We ran r2SCAN+rVV10 on rescaled r2SCAN geometries on the V_Ir–B complex in iridium(IV) oxide (space group P42/mnm, No. 136) (B coordinated by 3 O) (remark: not checked against measurements) and found that its vacancy trapping energy of interstitial boron neglecting zero-point energy (positive when trapping is favorable) is 4.91 eV and its zero-point-corrected vacancy binding energy E_bind of interstitial B (ZPE from r2SCAN, positive when binding is favorable) is 4.91 eV.
When the V_C–B complex in hafnium(IV) carbide (space group Fm-3m, No. 225) (B coordinated by 6 Hf) is calculated with r2SCAN+rVV10 on rescaled r2SCAN geometries (remark: not checked against measurements), the vacancy trapping energy of interstitial boron neglecting zero-point energy (positive when trapping is favorable) is 3.03 eV and the zero-point-corrected vacancy binding energy E_bind of interstitial B (ZPE from r2SCAN, positive when binding is favorable) is 3.04 eV.